Within HSE06 with spin–orbit coupling, the junction between In0.4375Al0.5625P0.1875Sb0.8125 and InAs0.5625P0.125Sb0.3125 on InAs(001) (remark: the electron barrier from the first layer into the second and hole barrier from the first layer into the second missed their lab checks) is found to have a calculated bandgap of InAs0.5625P0.125Sb0.3125 of 0.126 eV.
Within HSE06 with spin–orbit coupling, the junction between Zn0.4375Mg0.5625Se0.3125Te0.6875 and InAs0.25P0.4375Sb0.3125 on GaSb(110) is found to have a calculated bandgap of InAs0.25P0.4375Sb0.3125 of 0.413 eV.
the junction between AlxGa1−xN (x = 0.5625) and InxAl1−xN (x = 0.1875) on GaN(0001) was studied in HSE06 with spin–orbit coupling (remark: the electron barrier from the first layer into the second missed its lab check), where its calculated bandgap of In0.1875Al0.8125N equals 3.908 eV.
In0.0625Al0.25Ga0.6875N/In0.3125Al0.6875N on GaN(0001) was studied in HSE06 with spin–orbit coupling (remark: the electron barrier from the first layer into the second missed its lab check), where its calculated bandgap of In0.3125Al0.6875N equals 3.204 eV.
Within HSE06 with spin–orbit coupling, the junction between AlxGa1−xN (x = 0.125) and In0.3125Al0.5625Ga0.125N on ZnO(0001) (remark: the electron barrier from the first layer into the second missed its lab check) is found to have a calculated bandgap of In0.3125Al0.5625Ga0.125N of 3.017 eV.